{"compound": "NiAs-type scandium monotelluride", "system": "(10-11)-oriented surface", "method": "PBEsol", "surface energy γ [J/m2]": 0.9}